Computed values

At the r2SCAN level, interstitial C next to an As-for-Si substitution (C_i–As_Si) in 4H-SiC (No. 186) (4H polytype, charge -1, C1 symmetry, atom: the defect's C, with 1 C, 1 As and 2 Si as neighbours) shows a single-atom (Einstein) wavenumber (stiffest axis, with all other atoms held) of 1142 cm-1, a single-atom (Einstein) wavenumber (middle axis, with all other atoms held) of 828 cm-1 and a single-atom (Einstein) wavenumber (softest axis, with all other atoms held) of 343 cm-1.
At the r2SCAN ΔSCF on r2SCAN+rVV10 geometries level, an N atom (in NO; bonded to O, and to 2 Si of the surface) of reacted NO (inserted into a surface Si-Si bond) on H–Si(100)(2×1) with one Si–H bond per dimer atom (at a coverage of 0.85/nm²) (remark: not checked against measurements; other products may be lower) shows an initial-state part of the N 1s shift (relative to N bonded to 3 H in gaseous NH3) of 2.68 eV.
According to ωB97M-V/SMD//B3LYP-D4, Si–Si bond cleavage by aqueous NH2O⁻ at the (100)-like SiF2-Si edge site of the H-terminated Si10 cage cluster (microsolvated by 3 extra waters, 1 mol/L etchant, associative route) (remark: this method missed its lab check) has an electronic energy of the fifth transition state relative to the separated reactants (H transfer) of -111.0 kJ/mol and an electronic energy of the product complex relative to the separated reactants of -220.9 kJ/mol.
At the PBE0-D3(BJ) on r2SCAN+rVV10 geometries level, one NH3 molecule in GeSe2 glass (remark: not checked against measurements; a learned potential made the glass; in some cells a lower path may be missing, or the top is approximate, as no saddle converged, or one of the path's saddles is unconfirmed, so the barrier may be too low) shows a barrier to permeation (highest point of the easiest path through the glass, relative to the free gas, median over 5 cells) of 0.23 eV.